Calculated properties

Within HSE06 ΔSCF on r2SCAN geometries, an O atom (neighbours Ga at 1.86 Å (which has 4 O), Zn at 1.98 Å (5 O), Ga at 2.09 Å (6 O), In at 2.39 Å (3 O); 3.49 Å from the defect) at an O vacancy (charge 0; the missing O was bonded to 1 In, 1 Ga and 2 Zn; nearest metals In at 1.5 Å, Ga at 1.8 Å, Zn at 2.2 Å, Zn at 2.7 Å and Ga at 3.5 Å) in a-InGaZnO4 obtained at a quenching rate of 3 K ps⁻¹ (remark: not checked against measurements; a learned potential made the glass; includes a lasting rearrangement of the glass) is found to have a ΔEB(O 1s) with respect to the pristine-film O average of 0.12 eV. Tetrakis(tert-butoxo)hafnium adsorbed on a full inhibitor layer of bis(dimethylamino)dimethylsilane (bound by SiMe2(NMe2)2 + H* → SiC4H12N* + C2H7N; 2.1 per nm²) on amorphous SiO2 with 4.1 OH per nm² (1.45 nm² cell) was studied in ωB97M-V//r2SCAN+rVV10 (remark: not checked against measurements; crowded by its periodic images; one patch of a glass that a learned potential made; the slab has a lower form), where its molecular adsorption energy (negative if bound) equals -1.08 eV.